Simulation summary

1. amorphous HfO₂ surface with 6.7 F atoms per nm², bis(ethylcyclopentadienyl)ruthenium adsorbed, 1.19 nm² cell: rev-vdW-DF2//r2SCAN+rVV10 (remark: not checked against measurements; crowded by its periodic images; one patch of a glass that a learned potential made; the slab has a lower form) non-dissociative adsorption energy (negative if bound) -1.12 eV
2. β-Si3N4(0001) with 6.0 Cl and 6.0 NH per nm², reaction N-H* + RuCp2 → N-Ru(C5H5)* + CpH (RuCp2 = bis(cyclopentadienyl)ruthenium), 1.50 nm² cell: optB88-vdW//r2SCAN+rVV10 (remark: r2SCAN+rVV10 missed its lab check on barriers; a higher saddle may lie on the way) barrier height measured from the adsorbed state 4.67 eV, transition-state energy relative to the separated reactants 4.11 eV
3. bare Mo(110), reaction Mo(CO)6 → Mo(CO)6* (between the inhibitors) at a full inhibitor layer of iodoethane (bound by EtI → C2H5* + I*; 2.6 per nm²), less one molecule per cell,, 1.54 nm² cell, gas at 10 Pa: transition-state theory on optB88-vdW//r2SCAN+rVV10 (remark: not checked against measurements; from a constrained structure, not a true saddle; the inhibitors move aside, over an unknown barrier; the top is only an upper limit; the top may be a constrained point on the way into the layer; with estimated vibrations) log₁₀ of the net reaction rate per surface site (s⁻¹) at 150 °C, side reactions ignored 4.2, log₁₀ of the net reaction rate per surface site (s⁻¹) at 250 °C, side reactions ignored 4.2, log₁₀ of the net reaction rate per surface site (s⁻¹) at 350 °C, side reactions ignored 4.1
4. clean (100) surface of TiN, trimethylindium adsorbed on a full inhibitor layer of butanethiol (bound by BuSH → C4H9S* + ½ H2; 5.6 per nm²), 1.78 nm² cell: r2SCAN+rVV10 (remark: not checked against measurements; its electronic state is in doubt; the reference layer relaxed to a lower form) non-dissociative adsorption energy (negative if bound) -0.42 eV
5. bare Ru(0001), reaction [C4H11O3Si]* + HfCl4 → Cl* + [C4H11O3Si]HfCl3* at a full inhibitor layer of butyltrihydroxysilane (bound by Si(nBu)(OH)3 → SiC4H11O3* + ½ H2; 5.1 per nm²), less one molecule per cell,, 1.57 nm² cell: r2SCAN+rVV10 (remark: not checked against measurements; a higher saddle may lie on the way; the reference layer relaxed to a lower form; the top may be a constrained point on the way into the layer) transition-state energy relative to the separated reactants 0.12 eV
6. bare W(110) slab, reaction Hf(NMe2)4 → C8H23HfN4* + H* (by C-H scission; Hf(NMe2)4 = tetrakis(dimethylamido)hafnium) at a full inhibitor layer of tris(dimethylamino)(methyl)silane (bound by SiMe(NMe2)3 → SiC5H15N2* + C2H6N*; 1.3 per nm²), less one molecule per cell,, 1.48 nm² cell, gas at 10 Pa: transition-state theory on optB88-vdW//r2SCAN+rVV10 (remark: not checked against measurements; with estimated vibrations) Arrhenius parameter Ea for the rate constant from the adsorbed state at 250 °C 0.39 eV, base-10 logarithm of the unimolecular rate constant from the adsorbed state in s⁻¹ at 250 °C 9.3, log10(k_−1/s⁻¹) for the reverse step at 250 °C 4.0, log10 γ (γ = reaction probability per collision) at 250 °C 0.0
7. bare Cu(111), HfCl4 adsorbed on a full inhibitor layer of phenylphosphonic acid (bound by PhPO3H2 → PC6H6O3* + ½ H2; 4.7 per nm²), less one molecule per cell,, 1.48 nm² cell: rev-vdW-DF2//r2SCAN+rVV10 (remark: not checked against measurements; it binds more strongly between the inhibitors) non-dissociative adsorption energy (negative if bound) -0.49 eV
8. methylated amorphous SiO₂ with 2.8 Si-CH₃/nm² and 1.4 OH/nm² (model of SiOCH), reaction O-H* + Ni(dmap)2 → O-Ni(dmap)* + Hdmap (Ni(dmap)2 = bis(1-dimethylamino-2-propoxo)nickel) at a full inhibitor layer of (dimethylamino)trimethylsilane (bound by SiMe3(NMe2) + H* → SiC3H9* + C2H7N; 0.7 per nm²), 1.45 nm² cell: r2SCAN+rVV10 (remark: an unconfirmed saddle; one patch of a glass that a learned potential made; the slab may have a lower form) Bader atomic charge of the H atom taking part in the reaction, at the transition state 0.64 e, Bader atomic charge of the Ni atom taking part in the reaction, at the transition state 1.16 e
9. disordered RuO₂ layer on Ru(0001), with 3.8 OH per nm² (a model of ruthenium's native oxide), tris(acetylacetonato)ruthenium adsorbed, 1.57 nm² cell: transition-state theory on r2SCAN+rVV10 (remark: not checked against measurements; one patch of a glass that a learned potential made) Arrhenius activation energy Ea,des for desorption of the intact molecule, T = 250 °C 1.76 eV, log₁₀ of the Arrhenius prefactor for desorption of the intact molecule, in s⁻¹, at 250 °C 21.3, base-10 logarithm of the rate constant for desorption of the intact molecule in s⁻¹ at 150 °C 0.4, base-10 logarithm of the rate constant for desorption of the intact molecule in s⁻¹ at 250 °C 4.4, base-10 logarithm of the rate constant for desorption of the intact molecule in s⁻¹ at 350 °C 7.1, base-10 logarithm of the rate constant for desorption of the intact molecule in s⁻¹ at 450 °C 9.0
10. Si(110), with one H on each top Si atom, reaction RuCp2 → Ru(C5H5)* + C5H5* (opening one of the surface's Si-Si bonds; RuCp2 = bis(cyclopentadienyl)ruthenium), 1.25 nm² cell, gas at 10 Pa: transition-state theory on rev-vdW-DF2//r2SCAN+rVV10 (remark: this method missed its lab check on sticking probabilities; from a constrained structure, not a true saddle; with estimated vibrations) base-10 logarithm of the unimolecular rate constant from the adsorbed state in s⁻¹ at 250 °C -16.9
11. bare Rh(111) slab, tricarbonyl(trimethylenemethane)ruthenium adsorbed on a full inhibitor layer of aniline (bound by aniline → C6H6N* + ½ H2; 3.0 per nm²), 0.99 nm² cell: rev-vdW-DF2//r2SCAN+rVV10 (remark: not checked against measurements; its electronic state is in doubt; r2SCAN+rVV10's magnetism here may be an artefact) non-dissociative adsorption energy (negative if bound) -0.65 eV
12. bare Co(0001) slab, dimethylbis(methylcyclopentadienyl)hafnium adsorbed, 1.47 nm² cell: transition-state theory on rev-vdW-DF2//r2SCAN+rVV10 (remark: this method missed its lab check on desorption) Arrhenius activation energy Ea,des for desorption of the intact molecule, T = 250 °C 1.21 eV, base-10 logarithm of the rate constant for desorption of the intact molecule in s⁻¹ at 150 °C 5.4, base-10 logarithm of the rate constant for desorption of the intact molecule in s⁻¹ at 250 °C 8.2, base-10 logarithm of the rate constant for desorption of the intact molecule in s⁻¹ at 350 °C 10.0, base-10 logarithm of the rate constant for desorption of the intact molecule in s⁻¹ at 450 °C 11.4